First-principles data

Task: estimate the r2SCAN result for the O interstitial at SiO$_2$/4H-SiC interfaces on the two polar faces (a-SiO$_2$ on 4H-SiC(000-1), C face, interface 2, 3.9 Å into the SiO$_2$, neighbours 2 Si at q = 0, 2 Si at q = -2) (remark: one site in one model; one charge is only metastable; its rebonding leaves an atom further out short of a bond; the defect moves or rebonds away from this site; the same calculation in HSE06 missed its lab check).
Answer: thermodynamic transition level ε(0/-1) relative to the 4H-SiC valence band maximum -0.03 eV